Calculated properties

fluorinated (-111) surface of monoclinic HfO2 with 18.3 F atoms per nm², surface F atom (bonded to 2 Hf; 3.3 Å below the adsorbate-free surface's top heavy atom) beside adsorbed atomic O, adsorbed at a surface density of 0.76 × 10¹⁴ per cm²
functional: HSE06 ΔSCF on r2SCAN+rVV10 geometries
remark: its lab check passed, but had no case like this; the surface is metastable, as it has a lower form; a bond of the surface opens
EB(F 1s) (adsorbate-free surface E_vac = 0, calibrated to one experimental line): 693.18 eV

an O vacancy with added 2 H near the interface of Hf0.5Zr0.5O2/SiO2 on Si(001), 0.1 Å into the amorphous Hf0.5Zr0.5O2 from interface 2, the first interface of SiO2 with Hf0.5Zr0.5O2
functional: HISS
remark: one site in one model; the defect moves or rebonds away from this site; includes a wider rearrangement of the stack; a lower state of another sort isn't counted; a lower structure may be missing; not checked against measurements
binding energy of 2 H relative to free atoms (positive = bound), in charge state +2 before and after: 4.59 eV
Eb relative to 2 isolated H atoms (Eb > 0 if bound), EF at the valence band maximum of Si: 4.59 eV
E_bind (positive = bound) referenced to 2 H atoms in vacuum, EF = (E_VBM + E_CBM)/2 of Si: 5.20 eV

amorphous In-Ga oxide (In:Ga = 2:1), O atom (bonded to 3 In and 1 Ga; 3.87 Å from the defect) at an O vacancy (charge 0; the missing O was bonded to 3 In; nearest metals In at 1.6 Å, In at 1.9 Å, In at 2.3 Å, In at 3.3 Å and In at 3.5 Å)
functional: r²SCAN
remark: such values missed their lab check; a learned potential made the glass
¹⁷O quadrupolar coupling constant C_Q: -2.69 MHz
asymmetry ηQ of the quadrupole coupling tensor: 0.57

gold [Fm-3m, cubic], freestanding 1.19 nm thick membrane with (111) surface orientation, made, 5 atomic planes, ordered array of 6.8 H adatoms per nm² on the upper surface
functional: RPBE on rescaled r2SCAN geometries
remark: not checked against measurements
energy of adsorption per hydrogen atom from 1/2 H2, negative when bound, neglecting zero-point vibrations: 0.30 eV

GaSb (110) surface, otherwise clean, reaction Cl* + H* → HCl(g) (recombinative desorption) at two bonded surface atoms (Ga-Cl and Sb-H), 1.58 nm² surface cell
functional: rev-vdW-DF2//r2SCAN+rVV10
remark: r2SCAN+rVV10 missed its lab check on barriers
activation energy Ea: 1.12 eV
reverse barrier from the adsorbed products: 0.39 eV

ordered AlSb0.125As0.875 [F-43m, cubic], palladium substitutional on aluminum (Pd_Al), ordered alloy, 16e, local environment 3As+1Sb, average bond 2.49 Å
functional: DD-RSH-CAM
remark: less sure for a partly filled d or f shell; a charge may not be stable; a lower state may be missing
trap level Et − Ev (−1/−2): 1.61 eV
trap depth Ec − Et (−1/−2): 0.17 eV

amorphous indium-zinc oxide (5:1 In:Zn), In atom (bonded to 5 O at 2.09 to 2.16 Å) (the lower in coupling of 2 such), pristine, quenched model 4
functional: LAK on r2SCAN geometries
remark: such values missed their lab check, which had only other elements; a learned potential made the glass
C_Q(¹¹⁵In): -184 MHz

bimolecular gas-phase abstraction step SiCl3 + SnCl2 → SiCl4 + SnCl
functional: r2SCAN-D4//ωB97X-D3(BJ)
heat of reaction ΔH at 298 K: -42.2 kJ/mol

Re3 cluster adsorbed on clean TaC(100), no reaction with the surface
functional: PBEsol
remark: the same calculation in r2SCAN+rVV10 missed its lab check
energy change on going from the flat-lying to the heaped or upright form: 2.82 eV

gas-phase ion-pair formation e⁻ + MnEt(CO)5 → Mn(CO)5⁻ + C2H5⁺ + e⁻
functional: ωB97M-V//ωB97X-D3(BJ)
remark: not checked against measurements; far from the other functionals; the double hybrid and the other functionals disagree
thermodynamic threshold (T = 0 K): 7.58 eV

SiO2 over Si3N4, N dangling bond (backed by two Si) (charge 0; spin moment 1 μB; 4.4 Å into the amorphous Si3N4 from the interface; nearest its centre are N at 0.0 Å, Si at 1.7 Å and Si at 1.7 Å) in a stack
functional: PBEsol on HSE06 geometries
remark: atoms' shifts narrowly missed their lab check; one small model of the interface
defect-induced N 1s BE shift in the initial-state approximation (one atom, 0.0 Å from the defect center): 0.01 eV
initial-state Si 2p BE shift due to the defect for the atom with the lower of 2 distinct values 1.7 Å from its center: -0.27 eV
initial-state Si 2p core-level shift (CLS) in binding energy due to the defect for a single atom at 1.7 Å from its centre (higher in value of 2 inequivalent sites there): -0.11 eV
initial-state N 1s BE shift due to the defect for the atom with the lower of 2 distinct values 2.7 Å from its center: -0.16 eV
initial-state N 1s core-level shift (CLS) in binding energy due to the defect for a single atom at 2.7 Å from its centre (higher in value of 2 inequivalent sites there): 0.32 eV
defect-induced N 1s BE shift in the initial-state approximation (one atom, 2.8 Å from the defect center): 0.04 eV

reaction MoO2(acac)2* → MoO2(CH3C(O)CHC(CH2)O)(acac)* + H* on Mo(321) precovered with 7.8 H per nm², 1.67 nm² cell, acac: acetylacetonate
functional: harmonic transition-state theory on rev-vdW-DF2
remark: this method missed its lab check on clean surfaces' barriers; the barrier may be far too high, as the path may not begin at the reactant's lowest pose; may be too fast, as any rise to the separated fragments isn't counted; further bonds break past the saddle
log10 of the forward rate coefficient in s⁻¹ at 200 °C: 4.9
log10 of the forward rate coefficient in s⁻¹ at 300 °C: 6.3
log10 of the forward rate coefficient in s⁻¹ at 400 °C: 7.3
decadic logarithm of the reactive sticking coefficient at 300 °C in the absence of blocking by the layer: 0.0

ordered Ga0.875Al0.125As [F-43m, cubic], hafnium substitutional on gallium (Hf_Ga), site 24g of an ordered alloy, 4 As neighbours, ⟨d⟩ = 2.46 Å
functional: r2SCAN with HSE06 band edges
remark: spin-orbit coupling matters here, and is left out; less sure for a partly filled d or f shell; this method missed its lab check
trap level Et − Ev (+1/0): 1.29 eV
trap depth Ec − Et (+1/0): 0.19 eV

gaseous GaCl3(AsH3), name: (arsine)trichlorogallium
functional: binary-encounter-Bethe (BEB) theory on G0W0 levels//ωB97X-D3(BJ)
remark: not checked against measurements
total electron-impact ionization cross section at 12 eV: 0.357 Å²
total electron-impact ionization cross section at 15 eV: 2.78 Å²
total electron-impact ionization cross section at 20 eV: 7.33 Å²
total electron-impact ionization cross section at 30 eV: 13.1 Å²
total electron-impact ionization cross section at 50 eV: 17.3 Å²
total electron-impact ionization cross section at 70 eV: 17.9 Å²

reaction Al(acac)(CH3)* → Al(CH3)* + acac* on Al/Cu-terminated θ-CuAl2(101), acac: acetylacetonate
functional: optB88-vdW//rev-vdW-DF2
remark: the same calculation in rev-vdW-DF2 missed its lab check; a much lower path may exist; DFT didn't follow the whole path
reaction barrier measured from the adsorbed reactant: 1.50 eV

α-cristobalite SiO2(101) with 4.9 single silanols per nm², band of the O-H stretch of OH bonded to Si (the higher in wavenumber of 2 such; one mode per cell) at the reacting site after the step O-HfCl3* + Me2NNH2 → O-HfCl2(NHNMe2)* + HCl (earlier: HfCl4 binds at O-H and loses Cl as HCl), 1.6 nm² cell
functional: PBEsol
remark: such values missed their lab check in r2SCAN+rVV10; the product may have lower forms
harmonic frequency: 3743 cm-1

IGZO [P2/m, monoclinic], vacancy-gallium pair (V_In–Ga_Zn), cation-ordered structure, In site coordinated by 6 O, average distance 2.19 Å, total magnetic moment 2 μB for q = +2 and 1 μB for q = +1
functional: HISS
remark: the same atoms are lower as another defect; such values missed their lab check
spectral width of the emission at T = 0 K (e⁻ capture, initial q = +2): 0.53 eV

gaseous AsO2F, name: fluorodioxoarsenic
functional: binary-encounter-Bethe (BEB) theory on G0W0 levels//ωB97X-D3(BJ)
remark: not checked against measurements
electron energy E_max at peak ionization cross section: 98 eV

amorphous indium-gallium oxide (1:5 In:Ga), Ga atom (with a share of the trapped electrons; neighbours O at 1.89, 1.91 and 1.94 Å; nearest metal Ga at 2.41 Å; 4.45 Å from the defect) at interstitial H (charge -1; as a hydroxyl; nearest metals Ga at 2.3 Å, Ga at 2.5 Å, Ga at 2.6 Å, Ga at 2.7 Å and Ga at 2.7 Å)
functional: r²SCAN
remark: a learned potential made the glass; metals trap two of the electrons, and in HSE06 such forms are almost never as stable as charge +1; includes a lasting rearrangement of the glass
additional s electron count in the atom's sphere compared with its defect-free value: 0.08

freestanding (100)-oriented antipolar Pbca Hf0.5Zr0.5O2 thin film with a thickness of 6 cation layers, 10.0 × 5.2 × 5.1 Å cell setting, Hf/Zr ordered in alternate layers, 1 excess O bound as peroxide per 27 Å² of each surface
functional: LDA on r2SCAN+rVV10 geometries
remark: not checked against measurements
surface energy γ (mean of both faces, relative to the crystal and free O2 at 0 K): 2.04 J m-2
formation energy relative to monoclinic P21/c bulk and gas-phase O2 at 0 K: 588.7 meV per cation
parent-crystal ΔE vs. bulk monoclinic (P21/c): 26.8 meV per cation
magnitude of the vacuum-level step across the film: 0.00 eV

4H-silicon carbide [P6_3mc, hexagonal], scandium-carbon pair (Sc_Si–C_Si), 4H polytype, charge -1, C1 symmetry, local vibrational mode: the 4th highest of 5, mostly of atoms other than the defect's C, in a phonon gap
functional: r²SCAN
remark: its lab check passed, but had no case like this
¹²C→¹³C isotope shift of the harmonic frequency for one C atom 1.60 Å from the defect's C: -12.1 cm-1

pre-reaction complex of the gas-phase protolysis GeH(OH)3 + H2O → Ge(OH)4 + H2, singlet spin state
functional: PBE0-D3(BJ)//ωB97X-D3(BJ)
remark: not checked against measurements
ΔH_298 with respect to the isolated reactants: -33.6 kJ/mol

bare CoSi2(111), ending in a Si-Co-Si trilayer, ordered monolayer of the amine C6H7N (R-NH2 → RNH2*, R = phenyl)
functional: optB88-vdW on rev-vdW-DF2 geometries
remark: not checked against measurements; a small difference, which magnifies errors; at one density or more, not every molecule is bonded to the surface
differential reaction energy per molecule from 3.28 to 4.10 molecules/nm² (negative = favorable): -0.6 eV

gaseous La(OH)(OiPr)2, name: hydroxodiisopropoxolanthanum
functional: ωB97X-D3(BJ)
ZPVE: 5.648 eV

an NbOI2-type monolayer of TaOBrI (Br and I on alternate bridges, with the metals paired across Br), lowest form kept from a search in a 1×1 cell, on the polar form's lattice, space group Pmmm
functional: r2SCAN+rVV10
remark: not checked against measurements; it has no polar well; only roughly relaxed, and may have returned to the polar or another known form
E_tot − E_tot(polar): 37.00 meV per 8-atom cell
magnitude of the vacuum-level offset between its two sides: 0.00 V
height difference h between the uppermost and lowermost atomic planes: 4.59 Å

Sn-doped coincidence interface between Ru(0001) and Ti(0001), Ru site, d = 1.0 Å from interface, 1.01 nm²/solute atom, surface cells 16:13, twist θ = 13.9°, ε(Ti) = 2.2% and 2.2%
functional: r²SCAN
remark: not checked against measurements; an idealized interface, with no sites tried inside the Ti
segregation energy relative to a substitutional site in bulk Ru (negative = favorable segregation): -0.54 eV

Ge at the coincidence-site-lattice interface Ru(0001)/β-Si3N4(0001), solute coverage 1 atom per 1.58 nm², 25:3 coincidence cell, 30° rotation, Si3N4 strained 2.6% and 2.6%
functional: r²SCAN
remark: this method missed its lab check; an idealized interface, with no sites tried inside the Si3N4; the fracture surfaces are metastable; includes a transfer of charge that parted faces wouldn't have
Rice-Wang change in work of separation per solute atom, solute on the Si3N4 fracture surface (negative if embrittling): 1.08 eV
W_sep(segregated) − W_sep(clean) per unit area, solute on the Si3N4 fracture surface: 0.11 J m-2

Ge(100)-2×1 with each dimer capped by one SH and one H and all SH aligned along one side of the row, etch step (*Ge)2(*GeH)Ge(SH) + HF(g) → (*Ge)2(*GeH)GeF + H2S(g) (HF replacing SH), Ge centre, initial d(Ge–S) = 2.27 Å, d(Ge–Ge) = 2.45, 2.46, 2.51 Å, breaking the bond initially 2.27 Å long, 1.28 nm² cell
functional: HSE06-D3(BJ)//r2SCAN+rVV10
remark: its k-points omit Γ, so the gap may be too wide
calculated energy gap Eg of the thin slab with its surface states prior to the reaction: 1.73 eV
energy of the highest occupied state of the initial slab, referenced to vacuum: -5.61 eV
slab LUMO energy vs. vacuum before the reaction step: -3.87 eV
calculated band gap of the thin slab at the transition state, including surface states: 1.66 eV
calculated Eg (thin slab with surface states, after the step, any gaseous product desorbed): 1.75 eV
position of the slab's highest occupied electronic level after the step and loss of any gaseous product (vacuum level set to zero): -5.69 eV

first transition state in the aqueous cleavage of the Si-O bond of SiH2(SiH3)-OH (a cluster model of silicon) by water, 3 further explicit waters, in pure water, associative path; at this point: Si-O forms and 2 H transfers
functional: ωB97M-V/SMD//B3LYP-D4
Wiberg bond order (WBO) of the silicon–oxygen bond to the leaving group: 0.62
IAO partial charge of the central Si: 0.94 e
IAO charge on the leaving O: -0.88 e
Wiberg bond order of the Si–O bond being formed: 0.44

one Ga atom on a free-standing 1H-MoTe2 sheet with an isolated Mo vacancy
functional: rev-vdW-DF2 on r2SCAN+rVV10 geometries
remark: not checked against measurements; a trap on the path costs more to leave; the highest hop lies on one face, not in the crossing; assumes that the spin changes freely; leaving the opening costs more
permeation barrier across the sheet, referenced to the landing site: 0.28 eV

boron arsenide [F-43m, cubic], stretched along [100] with all other stress components relaxed to a constant 2 GPa hydrostatic tension, stress and strain in excess of their hydrostatic values
functional: r²SCAN
strain enthalpy at 1% tensile strain: 1.1 meV atom⁻¹
strain enthalpy at 2.5% tensile strain: 6.9 meV atom⁻¹
strain enthalpy at 5% tensile strain: 27.5 meV atom⁻¹
strain enthalpy at 7.5% tensile strain: 61.1 meV atom⁻¹
strain enthalpy at 10% tensile strain: 107.1 meV atom⁻¹
strain enthalpy at 12.5% tensile strain: 164.6 meV atom⁻¹

(111)-oriented bixbyite In2O3 with a bare surface, F atom (in ClF; bonded to Cl) of reacted ClF3 (split into ClF2 (on In and O) and F (on In)), adsorbed at a surface density of 0.56 × 10¹⁴ per cm²
functional: HSE06 ΔSCF on r2SCAN+rVV10 geometries
remark: not checked against measurements; other products may be lower; less sure, as electrons probably drifted into a level that the hole pulls down
core-level F 1s binding-energy shift relative to F bonded to Cl in gaseous ClF3, a mean over 3 such atoms: -2.45 eV